Computed values

A surface Hf atom (bonded to 6 O, and to N of the adsorbate; 1.8 Å below the adsorbate-free surface's top heavy atom) beside intact adsorbed BuNH2 on hydroxylated monoclinic HfO2(-111), with 2.3 terminal OH and 2.3 bridging OH per nm² (coverage 0.76 per nm²) was studied in HSE06 ΔSCF on r2SCAN+rVV10 geometries (remark: its lab check passed, but had no case like this; less sure for a transition metal in a compound), where its Hf 4f7/2 chemical shift referenced to the substrate's own Hf 4f7/2 line equals 0.08 eV.